compound & space group & system & theory & remark & result \\
\hline
reaction Mo(C6H6)* → Mo(cyclo[CCHCHCHCHCH])* + H* on Si-terminated Mo3Si(110) precovered with 17.7 Si per nm² & - & 1.35 nm² cell & r2SCAN+rVV10//rev-vdW-DF2 & this method puts whole depositions too far uphill; the surface itself rearranges; the layer rearranges into a lower form than its reference; the search may have missed a lower arrangement of the layer & reaction energy (each species adsorbed separately) -0.17 eV \\
RuAl(110) surface carrying 9.0 F atoms per nm² on its terrace & - & etch step *RuF4 + *F → RuF5(g) (the Ru is an adatom, and takes F from the terrace), 1.00 nm² cell & r2SCAN+rVV10 & not checked against measurements; includes a rearrangement of the surface; its electronic state is in doubt; other bonds change too; r2SCAN+rVV10's magnetism here may be an artefact; the initial surface has a lower form & reaction energy (to the adsorbed products, before desorption) -1.00 eV \\
RhF4 adsorbed on Si-terminated MnP-type RhSi(011) (axes b < a < c) precovered with 7.6 F per nm² & - & 1.58 nm² cell & rev-vdW-DF2 & this method missed its lab check on clean surfaces; the surface itself rearranges; an adsorbed state may be short-lived; the search may have missed a lower arrangement of the layer & adsorption energy (negative if bound) -4.62 eV; change in adsorption energy from the clean surface (positive if weaker) 1.25 eV \\
bixbyite In2O3 & Ia-3 & Ca on In's site, on the In site with 6 O neighbours at a mean 2.18 Å, net spin 1 μB at charge 0 and 0 μB at charge -1 & DD-r2SCAN & the same atoms are lower as another defect & transition level above valence band (0/-1) 1.15 eV; transition level below conduction band (0/-1) 2.37 eV \\
rock salt AlN with Ga on 16.7% of the cation sites and Y on 16.7% of the cation sites & - & stress-free, one quasi-random Al32Ga8Y8N48 cell & DFT (LDA) & not checked against measurements & lattice constant a 4.219 Å \\
aqueous reaction TiF3-OSi(OH)3 + F⁻ (Ti–O cleavage, Ti silicate cluster model) & - & 3 further explicit waters, etchant at 1 mol/L, a path on which the metal first binds the new group & r2SCAN-D4/SMD//B3LYP-D4 & this method missed its lab check; includes the metal's uptake of water; the metal may hold too few waters; forms with a further bridge, which can be much lower, were left out & Gibbs energy of the reactant complex relative to the separated reactants (25 °C) -65.9 kJ/mol; Gibbs energy of the first transition state relative to the separated reactants (Ti-F forms and 2 H transfers, 25 °C) -29.7 kJ/mol; Gibbs energy of the intermediate relative to the separated reactants (with the bond whole and a new group other than water on the metal, 25 °C) -65.1 kJ/mol; Gibbs energy of the product complex relative to the separated reactants (25 °C) -68.6 kJ/mol \\
the reaction (CH3)3CNH2* → (CH3)3CNH* + H* on Mo(110) precovered with 5.3 I per nm² & - & 1.12 nm² cell & r2SCAN+rVV10//rev-vdW-DF2 & the same calculation in rev-vdW-DF2 missed its lab check on clean surfaces' barriers; the layer rearranges into a higher form than its reference, and a lower one may exist; any barrier to entering the layer is left out & energy of the transition state relative to the gas-phase reactant 0.14 eV \\
3C-CSi & - & Cu_Si defect, 3C polytype, charge -1, spin 1, about C3v symmetry, nucleus: Cu with 4 C at 1.99 to 2.02 Å, part of the defect and with the most spin & DD-PBE0 on HSE06 geometries & transition-metal guests' couplings missed their lab check; the orbital term is left out, and may be large & axial ⁶³Cu hyperfine coupling b (A∥ = a + 2b) -48.8 MHz \\
amorphous oxide of Ga and Zn in the atomic ratio 5:1 & - & O atom (bonded to 3 Ga at 1.82 to 2.12 Å), defect-free, quenched sample 5 & r2SCAN with semicore states & such values missed their lab check; a learned potential made the glass & quadrupole coupling C_Q of ¹⁷O 5.30 MHz \\
bare Si(111) reconstructed 2×2 with adatoms and rest atoms & - & In atom (in CH3In; bonded to C, and to 2 Si of the surface) of reacted InMe3 (split into CH3In (on Si) and 2 × CH3 (on Si)), coverage 0.65 per nm² & r2SCAN ΔSCF on r2SCAN+rVV10 geometries & its lab check passed, but had no case like this; the real surface's full reconstruction is left out; its calibration, in a metal, may not carry over; other products may be lower & core-level In 3d5/2 binding energy (from the vacuum level of the adsorbate-free surface, calibrated to one measured line) 448.63 eV \\
TiSi2 & Cmcm & free-standing 1.47 nm diameter [100] nanowire, 42 atoms per repeat, as Ti14Si28 & RPBE on rescaled r2SCAN geometries & this method missed its lab check on elements' work functions & work function 4.15 eV \\
the aqueous conversion of [SbBr(OH)2(H2O)] (seesaw, singlet) to [SbBr(OH)2] (trigonal pyramidal, singlet) & - & balanced by liquid water & ωB97M-V/SMD//B3LYP-D4 with no outer waters & not checked against measurements & standard Gibbs energy change at 25 °C -6.6 kJ/mol \\
Al2SiO5 in the amorphous state & - & reaction Al-O + NH3 → Al-NH2 + H-O of one molecule with one Al-O bond, mean over 2 typical bonds & PBE0-D3(BJ) on r2SCAN+rVV10 geometries & barely checked against measurements; a learned potential made the glass; probably about 0.2 eV too low, to judge by coupled cluster on molecules; the search is unsure in glasses with a metal; at some sites the attacked bond doesn't fully break & transition-state energy (relative to the free gas and the empty glass) 2.76 eV \\
α-Al2O3 & - & Ni_i defect, neutral, 1e20 defects/cm³, averaged over directions & PBEsol (partly with r2SCAN force constants) + T-matrix and Boltzmann transport & the same calculation in r2SCAN missed its lab check & lattice thermal conductivity at 300 K (with only the defect's force-constant change, as if it had no mass) 25.8 W/(m K) \\
O-vacancy defect in a-In-Ga-Zn-O of metal composition In:Ga:Zn = 3:1:1 (atomic) & - & 168-atom sample no. 6 & r2SCAN + transition-state theory & a learned potential made the glass; not checked against measurements & log10 of the defect's diffusivity in cm²/s (at 100 °C, Fermi level at the conduction band minimum, with trapping at charge 0) -20.0; log10 of the defect's diffusivity in cm²/s (at 200 °C, Fermi level at the conduction band minimum, with trapping at charge 0) -15.9; log10 of the defect's diffusivity in cm²/s (at 300 °C, Fermi level at the conduction band minimum, with trapping at charge 0) -13.4 \\
amorphous oxide of In and Zn in the atomic ratio 5:1 & - & O atom (neighbours In at 2.06 Å (which has 5 O), Zn at 2.10 Å (4 O), Zn at 2.15 Å (5 O), In at 2.29 Å (5 O); 2.8 Å from the defect) at an O vacancy (charge +2; the missing O was bonded to 2 In and 1 Zn; nearest metals Zn at 2.3 Å, In at 2.5 Å, In at 2.9 Å, Zn at 3.2 Å and In at 3.2 Å), 1 eV broadening, energy scale calibrated to ZnO's measured peak & LAK with a full core hole on r2SCAN geometries & such values missed their lab check; a learned potential made the glass & onset of the O K-edge absorption (where the cross-section reaches 0.25 Mb) 531.10 eV; centroid of the O K-edge absorption (over 528 to 548 eV) 538.27 eV; peak energy of the O K-edge absorption (1st of 3 peaks) 532.9 eV; peak energy of the O K-edge absorption (2nd of 3 peaks) 540.1 eV; peak energy of the O K-edge absorption (3rd of 3 peaks) 545.5 eV \\
aqueous oxidation of the Si-Si bond of SiH(OSiH3)(SiH3)-SiH3 (a cluster model of silicon's native oxide) by ClO⁻ & - & 3 further explicit waters, etchant at 1 mol/L, an alternative to the lowest path found, multistep oxidation & LC-ωPBE-D3(BJ)/SMD//B3LYP-D4 & this method missed its lab check; only the oxidant's O transfer was searched, and its Cl transfer may be much faster & Gibbs energy barrier at 25 °C (largest rise from the reactants or any minimum reached first) 69.7 kJ/mol \\
hafnon (HfO4Si) & - & Cd_Si defect & DFT (r2SCAN) & - & distance from the Cd atom to its nearest neighbour, O (charge +2) 2.03 Å; displacement of the Cd atom from the lattice site (charge +2) 1.66 Å; distance from the Cd atom to its nearest neighbour, O (charge +1) 2.00 Å; displacement of the Cd atom from the lattice site (charge +1) 1.36 Å; distance from the Cd atom to its nearest neighbour, O (charge -1) 1.93 Å; displacement of the Cd atom from the lattice site (charge -1) 0.51 Å \\
wurtzite AlN & P63mc & Sc on Al's site next to a vacancy of N, charge 0, spin 1/2, about Cs symmetry, nucleus: Al with 3 N at 1.89 to 1.92 Å, 2.99 Å from the atom with the most spin, mean of 2 alike & hybrid DFT (HSE06) & the isotropic part lacks core polarization & principal ²⁷Al hyperfine value (smallest in size) 179 MHz; principal ²⁷Al hyperfine value (middle in size) 181 MHz; principal ²⁷Al hyperfine value (largest in size) 225 MHz \\
AlH3Br adsorbed on Al-terminated D023-ZrAl3(110) & - & - & rev-vdW-DF2 & some starts fell apart, so it may be short-lived & shortest bond from adsorbate Al to surface Al 2.73 Å; shortest bond from adsorbate Al to surface Zr 2.82 Å; shortest bond from adsorbate Br to surface Al 2.61 Å; shortest bond from adsorbate H to surface Al 1.75 Å; Al-Br bond length within the adsorbate 2.53 Å; longest Al-H bond length within the adsorbate 1.87 Å \\
hydroxylated bixbyite Y2O3(111), with 3.1 bridging OH per nm² & - & O atom (in CHO2; bonded to C, and to Y of the surface) of reacted HCOOH (split into CHO2 (on Y) and H (on O)), coverage 0.52 per nm² & r2SCAN+rVV10 & other products may be lower & bond length O-C 1.25 Å; bond length O-Y (to the surface) 2.40 Å; height above the adsorbate-free surface's top heavy atom 0.8 Å \\
beta-Ga2O3 & - & (Li_Ga–Fe_Ga) defect complex, charge -1, spin 2, on the Ga site with 4 O at a mean 1.84 Å and the Ga site with 6 O at a mean 2.00 Å, about C1 symmetry, nucleus: Ga with 6 O at 1.93 to 2.07 Å, 3.03 Å from the atom with the most spin & hybrid DFT (HSE06) & - & quadrupole coupling eQVzz/h of ⁶⁹Ga 19.2 MHz; field-gradient asymmetry η 0.12; net spin on the atom (in its Voronoi cell) 0.007 electrons; net s spin on the atom (in its PAW sphere) 0.003 electrons; net p spin on the atom (in its PAW sphere) 0.005 electrons; net d spin on the atom (in its PAW sphere) 0.002 electrons \\
Mg substituting for Al at the Σ11 (113)[1-10] symmetric tilt grain boundary in L12 Al3Sc & - & 0.9 solute atoms per nm² & r2SCAN + Landauer transport & this method missed its lab check on pure metals' clean boundaries; may not be converged & specific resistance added to the clean boundary's -0.020 fΩ m²; specific resistance 1.71 fΩ m²; mean electron reflection probability 49.5 %; Landauer conductance per area 0.2890 ×10¹⁵ S/m² \\
the reaction CH3CH(CH3)OH* → CH3CH(CH3)O* + H* on Ir(111) precovered with 1.9 (MeCp) per nm² & - & 1.61 nm² cell & harmonic transition-state theory on r2SCAN+rVV10//rev-vdW-DF2 & the same calculation in rev-vdW-DF2 missed its lab check on clean surfaces' barriers; may be too fast, as any rise to the separated fragments isn't counted & log10 of the forward rate constant in s⁻¹ (200 °C) 7.7; log10 of the forward rate constant in s⁻¹ (300 °C) 8.4; log10 of the forward rate constant in s⁻¹ (400 °C) 8.9 \\
gas-phase formation of WH2(O)F2 and BH2F from WH(O)F3 and BH3 via ligand exchange & - & - & PBE0-D3(BJ)//ωB97X-D3(BJ) & not checked against measurements & reaction enthalpy at 298 K -35.5 kJ/mol \\
substitutional Cl on the O site in amorphous In-Zn-O (In:Zn = 2:1) & - & at an O site originally bonded to In at 2.10 Å, In at 2.18 Å, In at 2.26 Å, In at 2.26 Å & hybrid DFT (HSE06) & a learned potential made the glass; not checked against measurements; one site in one model & Fermi level, counted upwards from the conduction band minimum, at which the ion takes two electrons and parts into a neutral O vacancy and a distant ion (charge +1) 0.74 eV \\
antipolar orthorhombic (Pbca) Hf0.5Zr0.5O2 with Eu on 6.25% of the cation sites and compensating vacancies on 1.56% of the O sites & - & stress-free, one quasi-random Hf15Zr15Eu2O63 cell & HSE06 on r2SCAN+rVV10 geometries & not checked against measurements; 4f levels left out & calculated band gap (counting any defect levels) 5.0 eV \\
conversion of surface-bound HCOOH to surface-bound CHOH and one O adatom on Rh(111) with acac preadsorbed at an areal density of 1.9 nm⁻² & - & 1.57 nm² cell, acac: acetylacetonate & harmonic transition-state theory on rev-vdW-DF2 & this method missed its lab check on clean surfaces' barriers; the barrier may be too high, as the path starts above the reactants' lowest state & log10 of the forward rate constant in s⁻¹ (200 °C) 0.9; log10 of the forward rate constant in s⁻¹ (300 °C) 2.9; log10 of the forward rate constant in s⁻¹ (400 °C) 4.3; log10 of the backward rate constant in s⁻¹ (300 °C, per site at unit coverages) 5.3; log10 of the reaction probability per collision from the gas (300 °C, if the layer doesn't block it) -7.2 \\
the reaction Cu(acac)* → Cu(CH3C(O)CHC(CH2)O)* + H* on Al/Cu-terminated θ-CuAl2(101) & - & acac: acetylacetonate & harmonic transition-state theory on RPBE//rev-vdW-DF2 & - & log10 of the forward rate constant in s⁻¹ (200 °C) -3.1; log10 of the forward rate constant in s⁻¹ (300 °C) -0.6; log10 of the forward rate constant in s⁻¹ (400 °C) 1.3 \\
SiCl3F(ads) → SiCl3(ads) + F(ads) on clean Si-terminated ZrSi2(021), axes c < a < b & - & - & harmonic transition-state theory on r2SCAN+rVV10//rev-vdW-DF2 & the same calculation in rev-vdW-DF2 missed its lab check on barriers; a lower path, on which other bonds change too, may exist; DFT didn't follow the whole path & log10 of the forward rate constant in s⁻¹ (200 °C) 4.0; log10 of the forward rate constant in s⁻¹ (300 °C) 5.4; log10 of the forward rate constant in s⁻¹ (400 °C) 6.5; log10 of the backward rate constant in s⁻¹ (300 °C, per site at unit coverages) -3.9; log10 of the reaction probability per collision from the gas (300 °C) -7.8 \\
amorphous oxide of In and Ga in the atomic ratio 2:1 & - & O atom (bonded to 1 In and 2 Ga; 2.97 Å from the defect) at interstitial H (charge +1; as a hydroxyl; nearest metals In at 2.5 Å, Ga at 2.6 Å, In at 2.6 Å, Ga at 2.8 Å and In at 2.8 Å) & DFT (r2SCAN) & not checked against measurements; a learned potential made the glass; without the cell's charged background, about 0.2 eV higher per unit of positive charge; with the core hole its sign may differ & initial-state O 1s binding-energy shift (relative to its element's mean in the defect-free film) 0.16 eV; initial-state O 1s binding-energy shift (relative to the same atom without the defect) 0.03 eV \\
amorphous In-Ga-Zn oxide (In:Ga:Zn = 1:4:1) & - & In atom (neighbours O at 2.02, 2.05, 2.10, 2.13 and 2.59 Å; nearest metal Ga at 3.15 Å; 7.07 Å from the defect) at an O vacancy holding one H (charge 0; as H on metal; the missing O was bonded to 1 In, 1 Ga and 1 Zn; nearest metals Zn at 2.3 Å, Ga at 2.4 Å, In at 2.6 Å, Ga at 2.9 Å and Zn at 3.1 Å) & LAK on r2SCAN geometries & a learned potential made the glass; this form is never the stable one in HSE06 & net s spin on the atom (in its PAW sphere) 0.002 electrons; net p spin on the atom (in its PAW sphere) 0.001 electrons; net d spin on the atom (in its PAW sphere) 0.000 electrons \\